First-principles data

LAK on r²SCAN geometries predicts that a Ga atom (bonded to 4 O at 1.82 to 1.88 Å) in a-InGaZnO₄ model prepared by cooling at 270 K/ps (defect-free, quenched sample 2) (remark: such values missed their lab check; a learned potential made the glass) has a gallium-71 quadrupolar coupling C_Q of -17.5 MHz.